an N dangling bond (backed by two Si and one Ga) near the interface of Si3N4 on the polar faces of Al0.25Ga0.75N, 1.4 Å into the amorphous Si3N4 from interface 1, the metal face, (0001), of Al0.25Ga0.75N against Si3N4
functional: HISS
remark: one site in one model; the carrier is trapped on other atoms nearby; the same calculation in HSE06 missed its lab check
trap energy ET − EV for the 0/-1 transition, with respect to the Al0.25Ga0.75N valence band: 1.83 eV

N3≡Ga• + OH near the polar-face SiO2/Al0.25Ga0.75N interface, 0.6 Å into Al0.25Ga0.75N from its metal-face (0001) plane, which forms interface 1 with SiO2
functional: HSE06
remark: one site in one model; a lower structure may be missing; the passivant also bonds to other atoms; this method missed its lab check
trap energy ET − EV for the +2/0 transition, with respect to the Al0.25Ga0.75N valence band: 0.08 eV